DFT-r2SCAN predicts that Sb at the Si position in Mn5Si3 (space group No. 193) (Sb doping level: 8.33%) has a spin polarisation in the vicinity of the Fermi level of -24.74 % and a maximum spin magnetic moment on a single atom of 3.473 μ_B.

DFT (LDA) predicts that Ge substituting for As (next to 4 Ga) in In3Ga5As8 (space group Fmm2) (1 in 16) has a computed E_LUMO − E_HOMO of 0.000 eV.

vdW-DF3-opt2 predicts that a neutral vacant Rb site in RbScTe2 (space group No. 160) (cell size N_atoms = 28) has a computed largest energy gap near the Fermi level of 0.933 eV and a computed E_LUMO − E_HOMO of 0.000 eV.

HSE06+D3 gives a nanosheet of Ge2PtS2Te2 (space group No. 12) (3-layer slab) a cleavage energy Ecl of 0.28 J/m^2.

DFT-HSE06 gives the (11-20) surface of Mg2Cd2S3Te (space group R3m) (10.5 Å film) a computed energy band gap of 2.37 eV.

BEEF-vdW predicts that a neutral vacant Ni site (next to 6 Mn, 4 Ni and 2 Pt) in Mn5PtNi6 (space group No. 47) (relative to the pure elements, supercell of 24 atoms) (remark: doubtful: it includes the strain energy of another functional's geometry) has an E_f of 1.12 eV.

r2SCAN+D3(BJ) gives the (10-10) surface of ScO (space group R-3m) (9.5 Å film) a WF of 3.21 eV.

DFT-r2SCAN predicts that the (101) surface plane of Co8Sn (space group No. 139) (9.7 Å thick) has a total magnetic moment per atom of 1.63 μ_B/atom.

Experiment gives undoped Ta2O5 (phase not stated) a band gap of 4.1 eV (approximate value). DFT-HSE06 gives a neutral H interstitial in B-Ta2O5 (space group C2/c) (28-atom cell) a computed largest energy gap near the Fermi level of 4.017 eV, a computed E_LUMO − E_HOMO of 0.557 eV, a total spin moment per cell of 1 μ_B and a maximum spin magnetic moment on a single atom of 0.489 μ_B.

vdW-DF-C09 gives the (0001) surface of Rh7Ni2 (space group P-31m) (12.8 Å film) a DOS within ~0.2 eV of EF of 1.684 states/eV per atom, a spin polarisation in the vicinity of the Fermi level of -6.52 % and a maximum spin magnetic moment on a single atom of 0.648 μ_B.

DFT (LDA) gives W at the Pt position (site 1 of 2) in Pt3Al (space group No. 140) (1/24 substitution) (remark: doubtful: it includes the strain energy of another functional's geometry) a substitution energy E_sub of 1.31 eV.

DFT-r2SCAN gives Cu at the Zn position in Mg6IrZn (space group No. 139) (1/9 substitution) a length of lattice vector a of 4.526 Å, a lattice parameter c of 14.60 Å, an average nearest-neighbor distance at the 8-coordinate dopant site of 2.670 Å and a ΔV_atom/V_atom of -0.211 %.

HSE12s predicts that a neutral Ni-on-Cu antisite defect (site 1 of 2) in Zr2RhNiCu2In2 (space group No. 115) (cell size N_atoms = 32) has a DOS within ~0.4 eV of EF of 0.455 states/eV per atom.

DFT-HSE06 gives TiMoS2Se2 (space group No. 6) (remark: doubtful: the average over energy may be far from the value at the Fermi level itself, and can even change the other way) a DOS within ~0.4 eV of EF of 0.099 states/eV per atom.

r2SCAN+rVV10 gives the (0001) surface plane of NiCu2Sn4 (space group No. 166) (8.8 Å thick) a DOS within ~0.2 eV of EF of 0.620 states/eV per atom.

DFT-PBEsol gives C at the N position (next to 6 Nb) in Nb3MoN4 (space group No. 187) (C doping level: 25%) a DOS within ~0.4 eV of EF of 0.331 states/eV per atom.